When VNbNa$_{2}$S$_{4}$ in P$\bar{6}$m2 is calculated with DFT (PBEsol), the Debye temperature (elastic) is 474.6 K. We ran N12 on InZnPSe in R3m and found that its Debye temperature (elastic) is 288.6 K. When Ca2MgS3 in P-3m1 is calculated with DFT (r2SCAN), the Debye temperature (elastic) is 485.8 K. When Cu$_{2}$InRh in Pmm2 (on the lattice of RhAgCu2) is calculated with DFT (PBEsol), the Debye temperature (elastic) is 352.8 K. We ran DFT (r2SCAN) on CdSrSSe in R3m and found that its Debye temperature (elastic) is 231.2 K. We ran DFT (PBEsol) on Sn$_{3}$Ru$_{2}$La$_{3}$ in C2/m and found that its Debye temperature (elastic) is 240.1 K. We ran DFT (r2SCAN) on BiCsS$_{2}$ in R3m and found that its Debye temperature (elastic) is 208.2 K. We ran DFT (PBEsol) on ordered Cd$_{0.5}$Hg$_{0.25}$Zn$_{0.25}$Se$_{0.25}$Te$_{0.75}$ in Pmm2 and found that its Debye temperature (elastic) is 169.7 K. When Ti$_{5}$Ru$_{6}$W in Cmmm is calculated with DFT (r2SCAN), the Debye temperature (elastic) is 467.8 K. When ZnPd$_{2}$Y in R$\bar{3}$m is calculated with PET-OMAD-S (machine-learned potential), the Debye temperature (elastic) is 258.9 K. When MgRb$_{2}$GeS$_{4}$ in I$\bar{4}$2m is calculated with DFT (PBEsol), the Debye temperature (elastic) is 235.1 K. We ran DFT (r2SCAN) on KLaS2 in R-3m and found that its Debye temperature (elastic) is 286.6 K. We ran DFT (PBEsol) on Hg$_{2}$KF$_{5}$ in Immm and found that its Debye temperature (elastic) is 203.2 K. When Ti2VAu in P4/mmm is calculated with PET-OMat-S (machine-learned potential), the Debye temperature (elastic) is 276.7 K. We ran EAM (force field) on AuPt$_{6}$Fe in I4/mmm and found that its Debye temperature (elastic) is 252.7 K. We ran DFT (PBEsol) on IrZr in P4/mmm and found that its Debye temperature (elastic) is 249.1 K. When ZnCd$_{2}$S$_{3}$ in Cc is calculated with DFT (PBEsol), the Debye temperature (elastic) is 255.0 K. When AlGa$_{5}$P$_{4}$As$_{2}$ in Cm is calculated with PET-OMat-S (machine-learned potential), the Debye temperature (elastic) is 391.9 K. When ordered In$_{0.2}$Ga$_{0.8}$As in Cm is calculated with GFN1-xTB (tight binding), the Debye temperature (elastic) is 258.4 K. When ordered Mg$_{0.5}$Cd$_{0.5}$SiAs$_{2}$ in I$\bar{4}$ is calculated with DFT (PBEsol), the Debye temperature (elastic) is 302.8 K. We ran PBEsol+D3(BJ) on ordered Mg$_{0.25}$Cd$_{0.75}$S$_{0.5}$Se$_{0.5}$ in R3m and found that its Debye temperature (elastic) is 200.7 K. When Ni$_{2}$CrMn$_{5}$Mo$_{4}$ in C2/m is calculated with hybrid DFT (HSE06), the Debye temperature (elastic) is 516.0 K. We ran DFT (r2SCAN) on Ir$_{4}$Ru$_{5}$Nb$_{3}$ in Pmmm and found that its Debye temperature (elastic) is 455.1 K. We ran DFT (r2SCAN) on Zr$_{2}$HfBa$_{3}$Sb$_{6}$ in C2/m and found that its Debye temperature (elastic) is 221.4 K. When InIrY in C2/m is calculated with DFT (r2SCAN), the Debye temperature (elastic) is 210.4 K. When ThLi$_{2}$As$_{2}$ in P$\bar{3}$m1 is calculated with DFT (PBEsol), the Debye temperature (elastic) is 287.5 K. When In$_{3}$Hf$_{5}$ in Cmmm is calculated with DFT (PBEsol), the Debye temperature (elastic) is 249.8 K. When RbLaS2 in R-3m is calculated with DFT (r2SCAN), the Debye temperature (elastic) is 259.2 K. We ran DFT (PBEsol) on ReCo3 in P63/mmc (on the lattice of ReIr3) and found that its Debye temperature (elastic) is 318.8 K. When UCs$_{2}$O$_{2}$Br$_{4}$ in C2/m is calculated with DFT (PBEsol), the Debye temperature (elastic) is 102.1 K. When ZrLuN$_{2}$ in P4/mmm is calculated with DFT (r2SCAN), the Debye temperature (elastic) is 590.9 K. We ran hybrid DFT (HSE06) on GdRbSeS in P2/m (on the lattice of CsGdSeS) and found that its Debye temperature (elastic) is 216.8 K.